PBE0-D3(BJ)//ωB97X-D3(BJ) predicts that gaseous Zn(SiCl3)Cl (name: chloro(trichlorosilyl)zinc) (remark: not checked against measurements) has a vertical ionisation energy (VIE) of 10.33 eV, an adiabatic IP of 9.76 eV, a vertical EA of 0.28 eV, an AEA of 1.35 eV and a VDE of the anion of 2.47 eV. B2GP-PLYP-D3(BJ)//ωB97X-D3(BJ) gives gaseous Ni(CO)3(CNMe) (name: tricarbonyl(methyl isocyanide)nickel) (remark: not checked against measurements; the double hybrid and the other functionals disagree) a vertical ionisation energy (VIE) of 9.64 eV and an adiabatic IP of 9.35 eV. ωB97M-V//ωB97X-D3(BJ) predicts that gaseous cyclopentanone has a vertical ionisation energy (VIE) of 9.30 eV and an adiabatic IP of 9.14 eV. B2GP-PLYP-D3(BJ)//ωB97X-D3(BJ) gives gaseous Ir(CO)(PF3) (name: carbonyl(trifluorophosphine)iridium) (remark: not checked against measurements) a vertical ionisation energy (VIE) of 8.63 eV, an AEA of 2.52 eV and a VDE of the anion of 3.32 eV.